With r²SCAN+U, we obtain for Ni1 O28 Ti13 (No. 12) a formation energy of -3.09 eV per atom.
With r2SCAN, we obtain for the (001) Ga2 Hg5 Se8 surface (No. 119) an ionization energy of 5.59 eV.
Calculations on IrSbS (Pca21) (carriers: holes) with HSE06 with spin-orbit coupling where it matters, averaged at 300 K, over all directions yield a mean hole mass in HSE06 of 0.79 mₑ.
With r2SCAN, we obtain for the (10-13) surface of TmAl2Ge2 (P63/mmc) a surface energy of 0.87 J/m².
With r2SCAN, we obtain for Hg1 K4 Mo3 O12 (No. 15) (element: Li) a mean binding energy of Li in the voids of 3.03 eV, a mean voltage on filling with Li of 3.03 V, a swelling on filling with Li of 6.6 %, a Li atoms taken up per formula unit of 2 and an energy above rivals once filled with Li of 50 meV per atom.
With HSE06, we obtain for Ba1 C2 Ni1 (No. 129) a theoretical least direct gap of 0.88 eV.
With HSE06, we obtain for Ca2 Fe1 Ga1 O6 (No. 14) a theoretical band gap of 2.03 eV.
Calculations on Ag1 Al1 S6 Te2 Zn6 (No. 8) with HSE06 yield a theoretical least direct gap of 2.03 eV and a theoretical band gap with spin-orbit coupling of 1.98 eV.
With HSE06, we obtain for Al1 Bi1 O8 Sn2 (No. 71) a theoretical band gap of 1.65 eV.
Calculations on Ag2 H1 Pt6 Sn8 (No. 2) (non-spin-polarized) with r2SCAN yield a volume of 20.0 Å³ per atom.
With r²SCAN, against HSE06's band edges, we obtain for a Cu interstitial in Lu1 O4 Ta1 (No. 13) a defect's donor level, below the conduction-band bottom of 1.16 eV and a defect's acceptor level, above the valence-band top of 4.60 eV.
With r2SCAN, we obtain for Zr3TaC4 (Pm-3m) a formation energy of -0.93 eV per atom.